DFT results

* beta-WP₂, Co at the W position, 1 in every 12 substituted: PBEsol+DMFT largest persistent d-electron local moment in the paramagnet 0.270 μ_B, largest unscreened (instantaneous) d-shell local moment 1.381 μ_B
* hexagonal Co₆TiSi₆ in P6/mmm, hexagonal, (10-11) surface, 7.3 Å thick film: PBEsol+DMFT largest persistent d-electron local moment in the paramagnet 0.483 μ_B, largest unscreened (instantaneous) d-shell local moment 1.618 μ_B, quasiparticle mass enhancement 1.551
* Fe11Si5 in Pm-3m, Li substituting for Si (site 2 of 3), 1 in 10: PBEsol+DMFT largest persistent d-electron local moment in the paramagnet 2.345 μ_B, largest unscreened (instantaneous) d-shell local moment 2.615 μ_B
* cubic Fe₄MoMg in F-43m, cubic, neutral Mg-site vacancy, 24-atom host supercell: PBEsol+DMFT largest persistent d-electron local moment in the paramagnet 1.248 μ_B, largest unscreened (instantaneous) d-shell local moment 2.136 μ_B
* hexagonal AuPdO₂ in P6₃/mmc, hexagonal, neutral Au antisite on the Pd site, 32-atom host supercell: PBEsol+DMFT largest persistent d-electron local moment in the paramagnet 1.057 μ_B, largest unscreened (instantaneous) d-shell local moment 1.415 μ_B
* hexagonal Cu₂Co₅Ru in P-6m2, hexagonal: PBEsol+DMFT largest persistent d-electron local moment in the paramagnet 0.867 μ_B, largest unscreened (instantaneous) d-shell local moment 1.648 μ_B
* tetragonal Fe₂SrPAs in I4mm, tetragonal: PBEsol+DMFT largest persistent d-electron local moment in the paramagnet 0.291 μ_B, largest unscreened (instantaneous) d-shell local moment 1.742 μ_B
* Nb3S4 in P63/m: PBEsol+DMFT largest persistent d-electron local moment in the paramagnet 0.118 μ_B, largest unscreened (instantaneous) d-shell local moment 1.657 μ_B
* monoclinic NiNbZrP in P2₁/m, monoclinic, (010) surface, 3.6 Å thick film: PBEsol+DMFT largest persistent d-electron local moment in the paramagnet 0.142 μ_B, largest unscreened (instantaneous) d-shell local moment 1.774 μ_B, quasiparticle mass enhancement 1.135
* tetragonal Al₈Fe₄Sc in I4/mmm, tetragonal: PBEsol+DMFT largest persistent d-electron local moment in the paramagnet 0.941 μ_B, largest unscreened (instantaneous) d-shell local moment 1.896 μ_B
* MnPt2Ag in P4/mmm: PBEsol+DMFT largest persistent d-electron local moment in the paramagnet 3.923 μ_B, largest unscreened (instantaneous) d-shell local moment 4.034 μ_B
* cubic ordered Zr₀.₅Ti₀.₅Zn₂ in F-43m, cubic: PBEsol+DMFT largest persistent d-electron local moment in the paramagnet 1.135 μ_B, largest unscreened (instantaneous) d-shell local moment 1.979 μ_B
* NbO in Pm-3m, F substituting for O, 1 in 12: PBEsol+DMFT largest persistent d-electron local moment in the paramagnet 0.203 μ_B, largest unscreened (instantaneous) d-shell local moment 1.605 μ_B
* RhVAs, slab model of the (100) surface, thickness ~12 Å, P replacing the outermost As atoms: PBEsol+DMFT largest persistent d-electron local moment in the paramagnet 1.045 μ_B, largest unscreened (instantaneous) d-shell local moment 2.159 μ_B, quasiparticle mass enhancement 1.702
* tetragonal Nb₂HfSr₃O₉ in P4/mmm, tetragonal: PBEsol+DMFT largest persistent d-electron local moment in the paramagnet 0.163 μ_B, largest unscreened (instantaneous) d-shell local moment 1.493 μ_B
* MnAu2Ag in I-4m2, (100) surface, 4.0 Å film: PBEsol+DMFT largest persistent d-electron local moment in the paramagnet 4.041 μ_B, largest unscreened (instantaneous) d-shell local moment 4.093 μ_B